Within DFT (PBEsol), a (100) slab of orthorhombic OsB₂ (5.7 Å thin film) is found to have a specific surface energy of 2.75 J/m².